Computed values

CoNiZnZr (F-43m); r2SCAN+rVV10; density of states within about 0.2 eV of the Fermi energy: 0.807 states/eV per atom; average band velocity magnitude at EF: 3.143 10⁵ m/s
MnB₄ (manganese tetraboride) (Pnnm), (010) facet, t_film = 8.0 Å; LDA; density of states within about 0.2 eV of the Fermi energy: 0.351 states/eV per atom; maximum local spin moment: 0.000 Bohr magnetons
PtSeTe (P-3m1), 2D sheet, 2-layer; r2SCAN; density of states within about 0.2 eV of the Fermi energy: 0.303 states/eV per atom
Au₆Ba₂Ge₃(10-10) slab (P-62m), t_film = 13.6 Å; r2SCAN (remark: doubtful); density of states within about 0.2 eV of the Fermi energy: 0.396 states/eV per atom